First-principles data

superlattice of alternating (111) layers of perovskite SrZrO3 and BaZrO3, 3 and 1 cation planes in turn, stress-free; HSE06 on r2SCAN+rVV10 geometries (remark: not checked against measurements); relative energy ΔE referenced to 0.75 perovskite SrZrO3 and 0.25 perovskite BaZrO3 44.4 meV per formula unit
amorphous In-Ga oxide (In:Ga = 1:2), O atom (neighbours Ga at 1.88 Å (which has 5 O), In at 2.06 Å (6 O), In at 2.17 Å (6 O); 3.12 Å from the defect) at an O vacancy (charge 0; the missing O was bonded to 3 Ga; nearest metals Ga at 1.5 Å, Ga at 1.5 Å, Ga at 2.4 Å, Ga at 3.0 Å and Ga at 3.0 Å); HSE06 on r2SCAN geometries (remark: such values missed their lab check; a learned potential made the glass); ¹⁷O C_Q 3.55 MHz; electric-field-gradient (EFG) asymmetry η 0.40